DFT results

compound & symmetry & case & functional & E(ε) − E(0) [meV/atom] & average in-plane stress (tensile positive) [GPa] \\
\hline
Cd$_{2}$Hg$_{2}$ZnS$_{5}$ & I$\bar{4}$m2 & biaxially strained by -0.5% in the (001) plane & r2SCAN & 0.192 & -0.257 \\